According to r2SCAN+rVV10, MgBe2Si2 in P-3m1 has a volume of 15 Å³ per atom.

At the r2SCAN+rVV10 level, monoclinic Hg$_2$TeF$_5$ in Cm shows a volume of 18 Å³ per atom.